Q: What does r²SCAN give for rhombohedral La6CoRhIr2 intermetallic (space group R3)?
A: The incompressibility is 53 GPa.

Q: What does r²SCAN give for tetragonal Ba2Pt intermetallic (space group P42/mnm)?
A: The small-sphere absorption in water over the 400–700 nm range is 30 μm²/μm³ and the small-sphere absorption in water over the 700–1350 nm range is 7.4 μm²/μm³.

Task: estimate the r²SCAN+U+rVV10 result for Tl2PbMnCl6 (space group P-1).
Answer: calculated smallest valence-to-conduction band separation at the same k-point 3.56 eV and calculated band gap in the presence of spin-orbit coupling 3.12 eV

Q: What does r²SCAN give for tetragonal MgAu5Ga intermetallic (space group P4/mmm)?
A: The reflectance at 450 nm is 57 %, the reflectance at 550 nm is 78 %, the reflectance at 633 nm is 82 % and the reflectance at 650 nm is 82 %.

Q: What does r²SCAN give for orthorhombic yttrium cobalt silicide (YCo3Si2) (space group Imma)?
A: The reflectance at 450 nm is 43 %, the reflectance at 550 nm is 46 %, the reflectance at 633 nm is 53 % and the reflectance at 650 nm is 53 %.

Task: estimate the r²SCAN result for orthorhombic TiAl2 intermetallic (space group Cmmm).
Answer: average Bader volume of Ti 12.5 Å³ and average Bader volume of Al 17.3 Å³

Task: estimate the r²SCAN+U result for orthorhombic lanthanum nickel oxide (La9Ni5O19) (space group Fmm2).
Answer: average electron effective mass 1.20 m_e

Q: What does r²SCAN give for trigonal AcAs2O6Tl3 (space group P-3m1)?
A: The heat of formation is -1.67 eV atom⁻¹.

Q: What does r²SCAN give for Nb4Rh3Ir (space group Pmmm)?
A: The g(E_F) is 0.79 per eV per atom.

Task: estimate the r²SCAN result for orthorhombic Ba4Pd3Ag intermetallic (space group Pmm2).
Answer: incompressibility 30 GPa

Task: estimate the r²SCAN result for tetragonal zirconium iron phosphide (ZrFe2P2) (space group I4/mmm).
Answer: incompressibility 203 GPa

Q: What does r²SCAN+rVV10 give for rhombohedral potassium silver iridium bromide (K2AgIrBr6) (space group R-3)?
A: The average electron effective mass is 0.67 m_e.